## amorphous SiO2 with a surface OH density of 4.1 nm⁻², band of the rock of CH3 bonded to C (mixed with the rock of CH3 bonded to N; the highest in wavenumber of 3 such; 3 modes per cell) at the reacting site before the step O-H* + O-Hf(NEtMe)3* → (O)2Hf(NEtMe)2* + HNEtMe (earlier: Hf(NEtMe)4 binds at O-H and loses NEtMe as HNEtMe), cell covering 1.5 square nanometres
rev-vdW-DF2 results
remark: not checked against measurements; one small patch, and a learned potential made the glass
integrated IR absorption intensity per cell, polarised along the surface normal: 2.4 km/mol

## otherwise H-passivated Si(001)-(2×1) surface, band of the antisymmetric deformation of GeH3 bonded to Ge (2 modes per cell) at the reacting site after the step GeH4(g) → GeH3* + H* (at the two atoms of one dimer (bare Ge and bare Ge)), cell covering 2.4 square nanometres
DFT (PBEsol) results
remark: not checked against measurements; the product may have lower forms
integrated IR absorption intensity per cell, polarised along the surface normal: 3.3 km/mol

## β-Si3N4(0001) with 6.0 F and 6.0 NH per nm², band of the antisymmetric Si-N stretch of NH bonded to two Si (mixed with the bend of NH bonded to two Si; motion of the slab's own bonds; 9 modes per cell), cell covering 1.5 square nanometres
DFT (PBEsol) results
remark: not checked against measurements
integrated IR absorption intensity per cell, polarised along the surface normal: 13 km/mol

## Ge(110) surface with all other sites capped by H, band of the rock of SiH3 bonded to Ge (2 modes per cell) at the reacting site after the step SiH4(g) → SiH3* + H* (at two bonded surface atoms (bare Ge and bare Ge)), cell covering 1.4 square nanometres
r2SCAN+rVV10 results
remark: not checked against measurements; this method's intensities are noisy on Si and Ge, and weak ones by twofold or more; the product may have lower forms
integrated IR absorption intensity per cell, polarised along the surface normal: 1.3 km/mol